MnHPO3 (space group R-3); r2SCAN+U; maximum local magnetic moment: 4.26 Bohr magnetons; saturation magnetic polarisation J_s: 0.00 T; ferromagnetic stabilization energy relative to the lowest competing magnetic order: -71 meV per magnetic atom
NiV2S4 (space group C2/m); r2SCAN; maximum local magnetic moment: 1.57 Bohr magnetons; saturation magnetic polarisation J_s: 0.21 T; modulus of the electron spin polarization P(E_F): 100 %; ferromagnetic stabilization energy relative to the lowest competing magnetic order: -61 meV per magnetic atom
MnNbF6 (space group P-1); r2SCAN; maximum local magnetic moment: 4.21 Bohr magnetons; saturation magnetic polarisation J_s: 0.00 T
FePd2Te2 (space group Ibam); r2SCAN; maximum local magnetic moment: 2.95 Bohr magnetons; saturation magnetic polarisation J_s: 0.30 T; modulus of the electron spin polarization P(E_F): 17 %; ferromagnetic stabilization energy relative to the lowest competing magnetic order: 6 meV per magnetic atom
GdPdSi (space group P-6m2); r2SCAN; maximum local magnetic moment: 7.09 Bohr magnetons; saturation magnetic polarisation J_s: 0.00 T; modulus of the electron spin polarization P(E_F): 0.0 %; ferromagnetic stabilization energy relative to the lowest competing magnetic order: -8 meV per magnetic atom
NiMnO2(OH)2 (space group C2/m); r2SCAN+rVV10; maximum local magnetic moment: 2.54 Bohr magnetons; saturation magnetic polarisation J_s: 0.00 T; ferromagnetic stabilization energy relative to the lowest competing magnetic order: -35 meV per magnetic atom
MnFe2TcO6 (space group R3); r2SCAN+U; maximum local magnetic moment: 4.19 Bohr magnetons; saturation magnetic polarisation J_s: 1.92 T
KMnF5 (space group P4/m); r2SCAN+U; maximum local magnetic moment: 2.44 Bohr magnetons; saturation magnetic polarisation J_s: 0.00 T; ferromagnetic stabilization energy relative to the lowest competing magnetic order: -9 meV per magnetic atom
Sc7Pt2Te2 (space group Imm2); r2SCAN; maximum local magnetic moment: 0.12 Bohr magnetons; saturation magnetic polarisation J_s: 0.03 T; modulus of the electron spin polarization P(E_F): 7 %; ferromagnetic stabilization energy relative to the lowest competing magnetic order: 7 meV per magnetic atom
Ba2FeRuO6 (space group R-3m); r2SCAN+U; maximum local magnetic moment: 3.96 Bohr magnetons; saturation magnetic polarisation J_s: 0.00 T; ferromagnetic stabilization energy relative to the lowest competing magnetic order: -114 meV per magnetic atom
LiFeO2 (lithium iron(III) oxide) (space group P-421m); r2SCAN+U; maximum local magnetic moment: 3.91 Bohr magnetons; saturation magnetic polarisation J_s: 0.00 T; ferromagnetic stabilization energy relative to the lowest competing magnetic order: -193 meV per magnetic atom; vs experiment: LiFeO2 (tetragonal, I41/amd): ordered moment 4.5 μB (for Fe, 77 K)
Ba3Ca2Cl9 (space group I-4m2); r2SCAN+rVV10; maximum local magnetic moment: 0.08 Bohr magnetons; saturation magnetic polarisation J_s: 0.03 T; modulus of the electron spin polarization P(E_F): 16 %; ferromagnetic stabilization energy relative to the lowest competing magnetic order: 54.8 meV per magnetic atom